Simulation summary

- decomposition of surface-bound CH3CH2OH to surface-bound CH3CH2O and H on Ru(0001) with 5.9 coadsorbed CH3 per nm², slab area 1.02 × 10⁻¹⁴ cm² per cell: harmonic transition-state theory on RPBE//rev-vdW-DF2 (remark: any barrier to entering the layer is left out) log10 of the reactive sticking probability at 300 °C, assuming no blocking by the layer -12.5